DFT results

CaTa2Ru3 [P4/mmm] by r2SCAN -> main component V_zz of the EFG tensor at Ca -1.30 ×10²¹ V/m², quadrupole asymmetry parameter for calcium 0.00, Ca quadrupolar coupling magnitude 1.29 MHz, highest Ca NQR frequency 0.276 MHz, main component V_zz of the EFG tensor at Ta 4.09 ×10²¹ V/m², quadrupole asymmetry parameter for tantalum 0.00
CaAu4Ga2Sn [R-3m] by r2SCAN -> interband ε_2 at 0.5 eV 37, interband ε_2 at 0.75 eV 33, interband ε_2 at 1 eV 40, interband ε_2 at 1.25 eV 61, interband ε_2 at 1.5 eV 49, interband ε_2 at 2 eV 24
Sc4IrAu2Zn [R-3m] by r2SCAN -> volume-normalised absorption cross-section of a small spherical particle in water over 400–700 nm 22 μm²/μm³, volume-normalised absorption cross-section of a small spherical particle in water over 700–1350 nm 7.3 μm²/μm³
K4Ce3VO8 [R-3m] by r2SCAN+U -> avg. Bader charge (K) 0.81 e, avg. Bader charge (Ce) 2.13 e, avg. Bader charge (V) 1.51 e, avg. Bader charge (O) -1.39 e
C10H13N3O6 [P1] by r2SCAN+rVV10 -> E_hull 173 meV per atom, cohesive energy of the solid 4.82 eV per atom, density 1.65 g/cm³
marinite Li2Mn(SO4)2 by r2SCAN+U -> hole effective mass at 6° from the a axis 24 m0, m_h* (∥ b) 34 m0
FePd4Cu3 [P4/mmm] by r2SCAN -> ⟨V_Bader⟩(Fe) 10.4 Å3, ⟨V_Bader⟩(Pd) 15.9 Å3, ⟨V_Bader⟩(Cu) 11.0 Å3
Ti2Mo2Ni [I4/mmm] by r2SCAN -> bulk modulus K 195 GPa